PBEsol gives the solute element Cd at the (100)-oriented free surface of nickel in Fm-3m (unreconstructed, with the step along [011], on the vicinal (9 -1 1) surface with terraces 11.0 Å wide, one Cd per 7.3 Å of step, with Cd in place of a step-edge Ni atom) a μ(Cd) of 0.0 Bohr magnetons.